DFT-r2SCAN run on trigonal Ga2Be2Li3F13 (P3, No. 143) finished: net moment = 0.0 μB/atom